First-principles data

Crystal, Space group, Functional, Remark, Energy of formation [eV per atom]
ordered Ga₀.₅Al₀.₅Se, #62, DFT-PBEsol, -, -0.59
Hf₂CSe, #160, optB88-vdW, -, -1.24
YRhSi, #129, DFT-r2SCAN, -, -1.07
PtCu₂Al₂, #156, PET-MAD-S 1.6 (machine-learned potential), -, -0.49
V₆PtMg, #200, DFT-r2SCAN, -, -0.06
ZnGa₂SiN₄, #25, PET-OMAD-S (machine-learned potential), -, -0.68
SrMgCu2Ag2, P-3m1, r²SCAN-L, -, -0.08
PtPdSn₄, #123, DFT-r2SCAN, -, -0.39
Y₂AuGe, #38, PET-OMat-S (machine-learned potential), -, -0.91
CdCu₂Zn₂Se₅, #160, r²SCAN+SOC, doubtful: it includes the strain energy of another functional's geometry, -0.51
Sr₂IrCuC, #123, DFT-r2SCAN, -, -0.15
TiVC₂, #194, DFT (LDA), doubtful: it includes the strain energy of another functional's geometry, -0.74